Simulation summary

cubic gallium(III) arsenide, Ga-site Li, charge -2, no free-carrier scattering, 1e20 defects/cm³ by HSE06 (partly with r2SCAN force constants) + T-matrix and Boltzmann transport (remark: the same calculation in r2SCAN missed its lab check on dopants that give free carriers; the defect's scattering is probably a little low; the change in the bonds probably reaches beyond the atoms calculated; from a small supercell, whose images affect the defect strongly) -> κ_L (300 K, boundary MFP 20 nm) 5.62 W/mK, κ_L (300 K, boundary MFP 100 nm) 10.5 W/mK, κ_L (300 K, boundary MFP 1000 nm) 17.6 W/mK
scission of TiF4* into TiF3* and F* on γ-TiAl(110) terminated by Al by harmonic transition-state theory on r2SCAN+rVV10//rev-vdW-DF2 (remark: the same calculation in rev-vdW-DF2 missed its lab check on barriers; the energy of spin polarization is rev-vdW-DF2's; the slab's lower magnetic state isn't used) -> base-10 logarithm of the per-site reverse rate constant in s⁻¹ at 300 °C and unit coverages 10.8
transition state for inward diffusion of C at Al3Sc(111) with mixed Al/Sc termination, 1.1 C atoms/nm², between its most stable site on the surface and that up to 2.15 Å deep by rev-vdW-DF2 -> max. host atom displacement 0.36 Å, host-lattice distortion energy E_dist 0.48 eV
RuAl [Pm-3m], Cu migration by the vacancy mechanism, on Ru's site, paired with a vacancy of Ru by PBEsol on r2SCAN geometries (remark: not checked against measurements; an upper bound; activation energies built on it missed their lab check) -> E_m (3D) 2.51 eV, maximum saddle-point energy of the dopant-moving jumps, with the lowest dopant–vacancy pair as zero 1.94 eV
extra La atom in amorphous SiOₓ with x = 1.5, charge +3, mean over cells' lowest sites by r²SCAN (remark: this method missed its lab check; the glass is a bond-switching model) -> shortest interatomic distance from La 2.46 Å
the reaction WOI* → WO* + I* on Si-terminated tetragonal WSi2(112) by rev-vdW-DF2 (remark: the surface itself rearranges) -> r(W···I) of the scissile bond in the transition structure 3.43 Å, magnitude of the imaginary frequency at the transition state in the rigid-slab approximation 24 cm^-1, net charge on the adsorbate at the saddle point (Bader partitioning) -1.13 e, ZPE correction to the forward barrier -0.01 eV
gas-phase reaction GaMe3(thf) → GaMe3 + THF, thf: tetrahydrofuran by PBE0-D3(BJ) -> r(Ga-O), leaving ligand, reactant geometry 2.189 Å, overall Wiberg-Mayer bond order between the leaving ligand and the rest of the complex 0.29, relaxed force constant of the cleaved bond, before cleavage 49 N/m, Bader charge of the leaving ligand in the reactant 0.05 e, non-ZPE-corrected dissociation energy to fragments in their unrelaxed geometries 73 kJ mol⁻¹
gaseous Hf(OMe)⁺, singlet, cation of: methoxohafnium by r2SCAN-D4//ωB97X-D3(BJ) -> S–T gap E_triplet − E_singlet (without ZPVE) 0.22 eV
monoclinic ZrO2 [P21/c], Ca on Zr's site, in its lowest form at each charge by HSE (remark: a doubtful state; not checked against measurements) -> V_rel (q = 0) 4.9 Å^3, rate of change of formation energy with (001) in-plane biaxial tensile strain at charge 0 -132 meV/%, dE_f/dε (uniaxial stress ∥ [100], tensile ε > 0, q = 0) -39 meV/%
N2H4* → 2 NH2* on NH-precovered Mo(110) (12.5 NH/nm²), 1.12 nm² cell by harmonic transition-state theory on r2SCAN+rVV10//rev-vdW-DF2 (remark: the same calculation in rev-vdW-DF2 missed its lab check on clean surfaces' barriers; the barrier may be too high, as the path starts above the reactants' lowest state) -> log10 of the forward rate constant in s⁻¹ at 200 °C 0.3, log10 of the forward rate constant in s⁻¹ at 300 °C 2.4, log10 of the forward rate constant in s⁻¹ at 400 °C 3.9, base-10 logarithm of the per-site reverse rate constant in s⁻¹ at 300 °C and unit coverages -19.1, log10 of the probability of reaction per impinging gas molecule at 300 °C, provided the layer does not block it -7.1
gas-phase dissociation IrCp(CO)(PMe3) → IrCp(PMe3) + CO by r2SCAN-D4//ωB97X-D3(BJ) (remark: not checked against measurements) -> energy required to break the bond at T = 0 K 3.36 eV
thermal ALD cycle Co(Me-amd)2 → SiH4 → H2 for CoSi2 on the Si-terminated (111) face of CoSi2, doses: 10 Pa for 2 s then 100 Pa for 10 s then 100 Pa for 10 s, with 5 s purges, Me-amd: N,N'-dimethylacetamidinate by a mean-field microkinetic model on RPBE//rev-vdW-DF2 (worse than guessing on published processes) (remark: this model missed its lab check; growth from the precursor alone may be false; the precursor already loosens a ligand as it lands; the model has no sink for the precursor's carbon, so any that stays limits growth; self-limited growth, off the film's composition, with solid C favoured) -> net growth per cycle (GPC) of Co at 200 °C 1.6 atoms/nm², net growth per cycle (GPC) of Si at 200 °C 1.6 atoms/nm²
elemental silicon [Fd-3m], cleavage along a (100) plane doped with Ge at Si sites, 1.69 Ge per nm² or 1 per 4 primitive cells of the plane, neutral cell, cut between atomic planes 1.36 Å apart by r²SCAN (remark: not checked against measurements) -> change in relaxed cleavage energy per germanium atom (energy of segregation from the crystal to the cleaved surface, negative means embrittlement) -0.36 eV, relative change in relaxed work of separation with respect to the pure crystal -3.3 %, relaxed cleavage energy (sum over both faces) 2.83 J/m²
gas-phase reaction BMe2Cl → BMe2 + Cl by r2SCAN-D4//PBE0-D3(BJ) (remark: not checked against measurements) -> bond dissociation enthalpy, ΔH_298 508.2 kJ mol⁻¹
Si3≡Si• dangling bond near the HfSiO4/Si(001) interface, 0.6 Å into the Si from interface 2, the lower (001) face of Si against HfSiO4, Fermi level at the VBM of Si, against H2 molecules by HISS (remark: one site in one model; not checked against measurements) -> defect formation energy with the hydrogen-passivated site as the starting structure, charge +1 1.05 eV, defect formation energy with the hydrogen-passivated site as the starting structure, charge 0 1.25 eV, defect formation energy with the hydrogen-passivated site as the starting structure, charge -1 2.46 eV
unsupported 4-cation-layer (001) slab cleaved from ferroelectric o-Hf0.5Zr0.5O2 (Pca21), polar axis c, Hf and Zr in alternate planes, with 2 × (O replaced by 2 F) on each face per 26 Å² cell, faces named by its polarization as cut by HSE06 on r2SCAN+rVV10 geometries (remark: not checked against measurements; the film left that phase as it relaxed, and what it became depends on the search; the k-mesh can miss a band edge) -> ionisation potential at the positive polar surface 8.63 eV, ionization potential (IP) of the negative polar face 8.63 eV, E_vac − E_CBM at the positive polar face 2.91 eV, depth of the conduction band minimum below the vacuum level of the negative polar face 2.91 eV, calculated band gap E_g (counting any surface states) 5.73 eV